{"formula": "adlayer of TiCp on Al-terminated γ-TiAl(110)", "case": "surface cell area 1.37 nm²", "xc": "RPBE//rev-vdW-DF2", "remark": "not checked against measurements; at best metastable in rev-vdW-DF2", "average formation energy per adsorbate with respect to solid Ti, CH4 gas and H2 gas, 5.1 adsorbates/nm² [eV]": 6.61}
{"formula": "CN on Mo(111)", "case": "surface cell area 1.2 nm²", "xc": "RPBE//rev-vdW-DF2", "remark": "the surface itself rearranges; a forced packing, past saturation", "Ē_f per adsorbate (θ = 15.8 nm⁻², zero of energy: CH4(g), NH3(g), H2(g)) [eV]": 2.72, "Ē_f per adsorbate (θ = 17.5 nm⁻², zero of energy: CH4(g), NH3(g), H2(g)) [eV]": 2.98}
{"formula": "Al(CH3) on Ru(0001)", "case": "surface cell area 1.02 nm²", "xc": "optB88-vdW//rev-vdW-DF2", "remark": "not checked against measurements", "average formation energy per adsorbate with respect to solid Al, CH4 gas and H2 gas, 1.0 adsorbates/nm² [eV]": -1.13, "average formation energy per adsorbate with respect to solid Al, CH4 gas and H2 gas, 5.9 adsorbates/nm² [eV]": -1.34, "average formation energy per adsorbate with respect to solid Al, CH4 gas and H2 gas, 6.9 adsorbates/nm² [eV]": -1.35, "average formation energy per adsorbate with respect to solid Al, CH4 gas and H2 gas, 8.8 adsorbates/nm² [eV]": -1.20, "average formation energy per adsorbate with respect to solid Al, CH4 gas and H2 gas, 9.8 adsorbates/nm² [eV]": -1.05, "average formation energy per adsorbate with respect to solid Al, CH4 gas and H2 gas, 11.8 adsorbates/nm² [eV]": -0.56}
{"formula": "Co-covered CoSi2(111) surface with Si termination (atomic Co adlayer)", "case": "surface cell area 1.12 nm²", "xc": "r2SCAN+rVV10//rev-vdW-DF2", "remark": "not checked against measurements; may include the slab's own magnetism", "integral formation energy per adsorbate at 2.7 nm⁻², Co(s) reference [eV]": -0.11, "integral formation energy per adsorbate at 5.4 nm⁻², Co(s) reference [eV]": 0.11, "integral formation energy per adsorbate at 8.1 nm⁻², Co(s) reference [eV]": 0.29}
{"formula": "adlayer of IrCp on Si-terminated IrSi(011) (axes b < a < c)", "case": "surface cell area 1.57 nm²", "xc": "RPBE//rev-vdW-DF2", "remark": "not checked against measurements; a forced packing, past saturation", "average formation energy per adsorbate with respect to solid Ir, CH4 gas and H2 gas, 5.1 adsorbates/nm² [eV]": 7.67}
{"formula": "Al(CH3) on Rh(111)", "case": "surface cell area 1.01 nm²", "xc": "optB88-vdW//rev-vdW-DF2", "remark": "not checked against measurements", "average formation energy per adsorbate with respect to solid Al, CH4 gas and H2 gas, 1.0 adsorbates/nm² [eV]": -1.46, "average formation energy per adsorbate with respect to solid Al, CH4 gas and H2 gas, 4.0 adsorbates/nm² [eV]": -1.58, "average formation energy per adsorbate with respect to solid Al, CH4 gas and H2 gas, 6.0 adsorbates/nm² [eV]": -1.60, "average formation energy per adsorbate with respect to solid Al, CH4 gas and H2 gas, 7.0 adsorbates/nm² [eV]": -1.59, "average formation energy per adsorbate with respect to solid Al, CH4 gas and H2 gas, 7.9 adsorbates/nm² [eV]": -1.56, "average formation energy per adsorbate with respect to solid Al, CH4 gas and H2 gas, 8.9 adsorbates/nm² [eV]": -1.45}
{"formula": "an adlayer of NH on Si-terminated Mo5Si3(110)", "case": "1.01 nm² cell", "xc": "optB88-vdW//rev-vdW-DF2", "remark": "not checked against measurements", "mean formation energy per adsorbate at 1.0 per nm², against NH3(g) and H2(g) [eV]": -0.94, "mean formation energy per adsorbate at 4.0 per nm², against NH3(g) and H2(g) [eV]": -0.76, "mean formation energy per adsorbate at 6.0 per nm², against NH3(g) and H2(g) [eV]": -0.67, "mean formation energy per adsorbate at 8.0 per nm², against NH3(g) and H2(g) [eV]": -0.64, "mean formation energy per adsorbate at 9.9 per nm², against NH3(g) and H2(g) [eV]": -0.54}
{"formula": "SiCl adsorbed on Ni/Si-terminated NiSi(111)", "case": "surface cell area 1.16 nm²", "xc": "RPBE//rev-vdW-DF2", "remark": "not checked against measurements; at best metastable in rev-vdW-DF2", "Ē_f per adsorbate (θ = 10.4 nm⁻², zero of energy: SiH4(g), HCl(g), H2(g)) [eV]": -0.20}
{"formula": "an adlayer of atomic F on Si-terminated MnP-type RhSi(011) (axes b < a < c)", "case": "1.58 nm² cell", "xc": "r2SCAN+rVV10//rev-vdW-DF2", "remark": "not checked against measurements", "ΔEf per adsorbate at 0.6 nm^-2 vs. F2(g), mean [eV]": -4.55, "ΔEf per adsorbate at 2.5 nm^-2 vs. F2(g), mean [eV]": -4.52, "ΔEf per adsorbate at 5.1 nm^-2 vs. F2(g), mean [eV]": -4.43}
{"formula": "N(CH3)2 adsorbed on Al/Co-terminated CoAl(110)", "case": "surface cell area 0.91 nm²", "xc": "rev-vdW-DF2", "remark": "not checked against measurements; the surface itself rearranges; at best metastable in rev-vdW-DF2; a forced packing, past saturation", "Ē_f per adsorbate (θ = 8.8 nm⁻², zero of energy: CH4(g), NH3(g), H2(g)) [eV]": 3.74}
{"formula": "SiF adsorbed on Ru/Si-terminated CsCl-type RuSi(110)", "case": "surface cell area 0.97 nm²", "xc": "optB88-vdW//rev-vdW-DF2", "remark": "not checked against measurements; the surface itself rearranges; at best metastable in rev-vdW-DF2; a forced packing, past saturation", "Ē_f per adsorbate (θ = 15.4 nm⁻², zero of energy: HF(g), SiH4(g), H2(g)) [eV]": -0.90}
{"formula": "CHC adlayer on the Si/Ti-terminated C54-TiSi2(131) surface (a < b < c)", "case": "surface cell area 1.11 nm²", "xc": "r2SCAN+rVV10//rev-vdW-DF2", "remark": "not checked against measurements; the surface itself rearranges", "mean formation energy per adsorbate at 6.3 per nm², against CH4(g) and H2(g) [eV]": 3.33, "mean formation energy per adsorbate at 8.1 per nm², against CH4(g) and H2(g) [eV]": 3.61, "mean formation energy per adsorbate at 9.0 per nm², against CH4(g) and H2(g) [eV]": 3.75}
{"formula": "I-covered Al3Ta(110) surface with Al termination (atomic I adlayer)", "case": "surface cell area 1.4 nm²", "xc": "RPBE//rev-vdW-DF2", "remark": "not checked against measurements; at best metastable in rev-vdW-DF2; may be far too high, as forms that rebuild the surface were set aside", "ΔEf per adsorbate at 7.9 nm^-2 vs. I2(g), mean [eV]": -0.67}
{"formula": "Al(CH3) on Co(0001)", "case": "surface cell area 0.85 nm²", "xc": "r2SCAN+rVV10//rev-vdW-DF2", "remark": "not checked against measurements; at best metastable in rev-vdW-DF2; a forced packing, past saturation; its magnetic state may differ from rev-vdW-DF2's", "average formation energy per adsorbate with respect to solid Al, CH4 gas and H2 gas, 11.8 adsorbates/nm² [eV]": 0.16}
{"formula": "surface-bound CH3C on the Al-terminated (001) plane of theta-phase CuAl2", "case": "surface cell area 1.46 nm²", "xc": "r2SCAN+rVV10//rev-vdW-DF2", "remark": "not checked against measurements; the surface itself rearranges", "mean formation energy per adsorbate at 5.5 per nm², against CH4(g) and H2(g) [eV]": 1.60, "mean formation energy per adsorbate at 6.8 per nm², against CH4(g) and H2(g) [eV]": 1.87, "mean formation energy per adsorbate at 8.2 per nm², against CH4(g) and H2(g) [eV]": 2.03, "mean formation energy per adsorbate at 8.9 per nm², against CH4(g) and H2(g) [eV]": 2.22, "mean formation energy per adsorbate at 9.6 per nm², against CH4(g) and H2(g) [eV]": 2.41, "mean formation energy per adsorbate at 10.9 per nm², against CH4(g) and H2(g) [eV]": 2.67}
{"formula": "C2H5 adsorbed on Al/Rh-terminated RhAl(110)", "case": "surface cell area 1.01 nm²", "xc": "r2SCAN+rVV10//rev-vdW-DF2", "remark": "not checked against measurements", "mean formation energy per adsorbate at 1.0 per nm², against CH4(g) and H2(g) [eV]": 1.39, "mean formation energy per adsorbate at 3.0 per nm², against CH4(g) and H2(g) [eV]": 1.37, "mean formation energy per adsorbate at 4.0 per nm², against CH4(g) and H2(g) [eV]": 1.33, "mean formation energy per adsorbate at 4.9 per nm², against CH4(g) and H2(g) [eV]": 1.36, "mean formation energy per adsorbate at 5.9 per nm², against CH4(g) and H2(g) [eV]": 1.41, "mean formation energy per adsorbate at 6.9 per nm², against CH4(g) and H2(g) [eV]": 1.63}